| Formula | Symmetry | Case | Functional | Remark | Result |
|---|---|---|---|---|---|
| Al₆Nb₃Hf₃C₁₀ | P3m1 | under 10 GPa pressure | rSCAN | - | average DOS within approximately ±0.4 eV of the Fermi level 0.197 states/eV per atom |
| hexagonal NiMg₂ | P6₂22 | under uniaxial strain of -3% in the [0001] direction | LDA | - | average DOS within approximately ±0.4 eV of the Fermi level 0.428 states/eV per atom; E(ε) − E(0) 6.059 meV per atom; uniaxial stress σ (positive in tension) -4.037 GPa |
| Ta2Mo2SeTe7 | Pm | +2.25% biaxial strain in the (001) plane | LDA | - | average DOS within approximately ±0.4 eV of the Fermi level 0.488 states/eV per atom |
| B₄N₃Sb | Amm2 | - | LDA+SOC | - | average DOS within approximately ±0.4 eV of the Fermi level 0.115 states/eV per atom |
| V₃O₄ | Fd-3m | +2.4% equibiaxial strain in (001), other strain components zero | PBEsol | - | average DOS within approximately ±0.4 eV of the Fermi level 0.831 states/eV per atom; spin polarization ratio near the Fermi energy 65.52 %; highest spin magnetic moment among all atomic sites 2.052 Bohr magnetons; E(ε) − E(0) 2.644 meV per atom; average in-plane stress (tensile positive) 2.082 GPa |
| Ru3IrO8 | C2/m | -1.5% biaxial strain in the (001) plane | PBEsol | - | average DOS within approximately ±0.4 eV of the Fermi level 0.561 states/eV per atom; E(ε) − E(0) 4.490 meV per atom; average in-plane stress (tensile positive) -4.513 GPa |
| Ru₆LaLuSi₄ | P6/mmm | (0001) in-plane biaxial strain of -3% | r2SCAN | - | average DOS within approximately ±0.4 eV of the Fermi level 0.772 states/eV per atom; average in-plane stress (tensile positive) -10.39 GPa |
| ordered ScAl₀.₅Ga₁.₅P₃ | Cm | under 1.5 GPa pressure | r2SCAN | - | average DOS within approximately ±0.4 eV of the Fermi level 0.214 states/eV per atom |
| Ga₂NI | P3m1 | - | rev-vdW-DF2 | - | average DOS within approximately ±0.4 eV of the Fermi level 0.313 states/eV per atom |
| Ni4SiGe3 | Pmn21 | +2% uniaxial strain along [001] | vdW-DF-cx | - | average DOS within approximately ±0.4 eV of the Fermi level 0.299 states/eV per atom |
| RuCoIr2Si8 | P2/m | +3% uniaxial strain along [010] | r2SCAN | - | average DOS within approximately ±0.4 eV of the Fermi level 0.393 states/eV per atom; E(ε) − E(0) 2.515 meV per atom; uniaxial stress σ (positive in tension) 1.743 GPa |
| W3Mo5N8 | Cm | +2% biaxial strain in the (001) plane | r2SCAN | - | average DOS within approximately ±0.4 eV of the Fermi level 0.349 states/eV per atom |
| Mo₃ZrS₈ | Pmm2 | (010) in-plane biaxial strain of -1.2% | PBE+D3(BJ) | doubtful: the average over energy may be far from the value at the Fermi level itself, and can even change the other way | average DOS within approximately ±0.4 eV of the Fermi level 0.303 states/eV per atom |
| MoNb₃S₇Se | P3m1 | - | GFN1-xTB (tight binding) | - | average DOS within approximately ±0.4 eV of the Fermi level 0.742 states/eV per atom |
| Ni5CuSn6 | P-3m1 | - | PBEsol | - | average DOS within approximately ±0.4 eV of the Fermi level 0.477 states/eV per atom; VRH shear modulus G 50.18 GPa; Young's modulus (Voigt–Reuss–Hill average) 132.4 GPa; elastic tensor component C11 168.4 GPa; elastic tensor component C12 101.4 GPa; elastic tensor component C13 94.89 GPa |
| Nb4Pd3P8 | P-4m2 | - | PBEsol | - | average DOS within approximately ±0.4 eV of the Fermi level 0.418 states/eV per atom |
| SbB₇N₈ | Imm2 | - | PBE+D3(BJ) | - | average DOS within approximately ±0.4 eV of the Fermi level 0.138 states/eV per atom |
| WSi3C4 | P3m1 | +2.25% biaxial strain in the (0001) plane, other dimensions held | GFN1-xTB (tight binding) | - | average DOS within approximately ±0.4 eV of the Fermi level 0.213 states/eV per atom |
| Ru₇B₃ | P6₃mc | (10-10) in-plane biaxial strain of +2% | PBEsol | - | average DOS within approximately ±0.4 eV of the Fermi level 0.900 states/eV per atom; E(ε) − E(0) 13.30 meV per atom; average in-plane stress (tensile positive) 9.351 GPa |
| Cu2NCl | P42 | - | PBE | - | average DOS within approximately ±0.4 eV of the Fermi level 0.606 states/eV per atom; spin polarization ratio near the Fermi energy 24.91 %; highest spin magnetic moment among all atomic sites 0.365 Bohr magnetons |
| ordered Hf₀.₇₅Ti₀.₂₅N | P2₁/m | (100) in-plane biaxial strain of +2.4% | r2SCAN | - | average DOS within approximately ±0.4 eV of the Fermi level 0.330 states/eV per atom; E(ε) − E(0) 20.82 meV per atom; average in-plane stress (tensile positive) 12.24 GPa |
| Nb₂Ta₂Zr₃N₇ | R3m | at the lattice parameters of Ti₃Ta₂Nb₂N₇ | PBE | - | average DOS within approximately ±0.4 eV of the Fermi level 0.352 states/eV per atom |
| Nb4SeTe7 | Pm | - | r2SCAN+rVV10 | - | average DOS within approximately ±0.4 eV of the Fermi level 0.497 states/eV per atom |
| Ta3V7Ge6 | P-62m | +4.5% biaxial strain in the (10-10) plane | PBEsol | - | average DOS within approximately ±0.4 eV of the Fermi level 0.791 states/eV per atom; E(ε) − E(0) 61.35 meV per atom; average in-plane stress (tensile positive) 14.08 GPa |